Computed values

amorphous InGaZnO4 of low density (5.24 g/cm³), O atom (bonded to 2 In, 1 Ga and 1 Zn; 3.71 Å from the defect) at an O vacancy (charge 0; the missing O was bonded to 2 In and 2 Zn; nearest metals In at 1.5 Å, Zn at 2.3 Å, In at 2.3 Å, Zn at 3.3 Å and Ga at 3.4 Å); HSE06 on r2SCAN geometries (remark: such values missed their lab check; a learned potential made the glass; the sign means little, as η is near 1); quadrupole coupling C_Q of ¹⁷O -1.67 MHz